Calculated properties

[PBEsol] silver gold manganese arsenide (AgAuMn2As2) (#115), on the lattice of AgCuMn2As2: magnetic moment = 1.07 μB per atom
[r2SCAN] cobalt monoboride (#62), at 10 GPa: longest Co–neighbour distance in the first coordination sphere = 2.106 Å, relative volume variation = -2.828 %
[LDA] niobium sulfide (Nb2S5) (#65): E_form = -0.73 eV/atom
[PBE] ordered Hf0.5Ti0.5VO4 (#3), +1.6% biaxial strain in the (001) plane, other dimensions held (remark: doubtful): E(ε) − E(0) = 6.885 meV/atom
[PBEsol] Sr2SbH (#123): theoretical density = 4.234 g/cm3, average nearest-neighbour interatomic distance = 2.796 Å, lattice parameter a = 5.203 Å, c = 4.318 Å, mean distance between the hydrogen site and the 4 closest atoms = 2.601 Å
[r2SCAN+D3(BJ)] ordered CsCuBr1.5Cl1.5 (#42) (remark: doubtful: the gap is so narrow that the bands may be crossed or inverted): computed E_g (direct) = 0.123 eV
[PBE] lead zirconium tin oxide (Pb2ZrSnO6) (#99): theoretical density = 8.187 g/cm3, average nearest-neighbour interatomic distance = 2.164 Å, lattice parameter a = 4.172 Å, c = 8.393 Å, average distance from the Sn site to its first coordination shell = 2.009 Å
[HSE06] zinc silicon nitride (#14): computed E_g (direct) = 4.590 eV